{"formula": "reduced-density amorphous InGaZnO4 (ρ = 5.24 g cm⁻³)", "case": "O atom (bonded to 3 In and 1 Zn; 3.88 Å from the defect) at interstitial H (charge +1; as a hydroxyl; nearest metals Ga at 2.4 Å, In at 2.6 Å, Zn at 3.2 Å, Zn at 3.4 Å and Ga at 3.8 Å)", "xc": "r2SCAN", "remark": "not checked against measurements; a learned potential made the glass; the structure isn't a minimum in HSE06; without the cell's charged background, about 0.2 eV higher per unit of positive charge; with the core hole its sign may differ", "initial-state O 1s core-level binding energy shift relative to the O average in the defect-free film [eV]": 0.30, "initial-state chemical shift of the O 1s XPS binding energy from the same atom's defect-free value [eV]": 0.36}